Computed values

Task: estimate the PET-OMat-S (machine-learned potential) result for Hg4S3Te (space group Pm).
Answer: shear modulus (Hill average) 11.04 GPa, Young's modulus (Hill average) 30.55 GPa, Poisson's ratio (Hill average) 0.383, longitudinal speed of sound in a polycrystal 2.836 km/s, transverse speed of sound in a polycrystal 1.234 km/s and elastic Debye temperature 134.5 K

Task: estimate the SevenNet-l3i5 (machine-learned potential) result for La2GaTe (space group No. 166) (remark: doubtful: it relaxed to a cell whose proportions differ from the given one's by over 8%).
Answer: shear modulus (Hill average) 19.70 GPa, Young's modulus (Hill average) 51.56 GPa, elastic constant C11 72.15 GPa, elastic constant C12 27.02 GPa, elastic constant C13 37.22 GPa and elastic constant C33 56.83 GPa

Q: What does WC give for Sr2CuSb (space group No. 225) (on the lattice of Sr2AuSb)?
A: The shear modulus (Hill average) is 22.80 GPa, the Young's modulus (Hill average) is 56.44 GPa, the elastic constant C11 is 74.01 GPa, the elastic constant C12 is 16.82 GPa and the elastic constant C44 is 19.59 GPa.

Q: What does PET-MAD-S 1.6 (machine-learned potential) give for La2Pt2Pd4B (space group No. 139)?
A: The shear modulus (Hill average) is 15.47 GPa, the Young's modulus (Hill average) is 44.64 GPa, the elastic constant C11 is 156.3 GPa, the elastic constant C12 is 139.2 GPa, the elastic constant C13 is 102.6 GPa and the elastic constant C33 is 173.6 GPa.

Q: What does PET-MAD-S 1.6 (machine-learned potential) give for La2Mg5Si3 (space group P4mm)?
A: The shear modulus (Hill average) is 38.43 GPa, the Young's modulus (Hill average) is 94.90 GPa, the elastic constant C11 is 109.2 GPa, the elastic constant C12 is 42.99 GPa, the elastic constant C13 is 34.22 GPa and the elastic constant C33 is 97.46 GPa.

Q: What does MACE-MPA-0 (machine-learned potential) give for Ba2IrO6 (space group Fm-3m)?
A: The shear modulus (Hill average) is 16.35 GPa, the Young's modulus (Hill average) is 44.46 GPa, the elastic constant C11 is 72.61 GPa, the elastic constant C12 is 42.85 GPa, the elastic constant C44 is 17.41 GPa and the Poisson's ratio (Hill average) is 0.360.

Q: What does PET-OMAD-S (machine-learned potential) give for WTiSn2Se8 (space group No. 12)?
A: The shear modulus (Hill average) is 19.34 GPa, the Young's modulus (Hill average) is 48.14 GPa, the Poisson's ratio (Hill average) is 0.245, the longitudinal speed of sound in a polycrystal is 3.032 km/s, the transverse speed of sound in a polycrystal is 1.763 km/s and the elastic Debye temperature is 200.5 K.

Q: What does PET-MAD-S 1.6 (machine-learned potential) give for Ti3TaCd2C2 (space group No. 156)?
A: The shear modulus (Hill average) is 75.46 GPa, the Young's modulus (Hill average) is 190.1 GPa, the elastic constant C11 is 246.4 GPa, the elastic constant C12 is 71.21 GPa, the elastic constant C13 is 75.87 GPa and the elastic constant C33 is 246.0 GPa.